First-principles data

Ti₅Ge₃ in P6₃/mcm, Pb_Ge center, 1 in 12
functional: PBEsol
substitution energy: 2.19 eV

PdNiF₆ in R-3, Co_Ni center, 1 in 4
functional: SCAN+rVV10
remark: doubtful: it includes the strain energy of another functional's geometry
substitution energy: -0.02 eV